DFT results

* Ge8S2SeTe5, nanosheet: revTPSS (remark: doubtful: it includes the strain energy of another functional's geometry) energy of mixing from Ge4SSe3 and Ge4STe3 as such sheets 6.931 meV/atom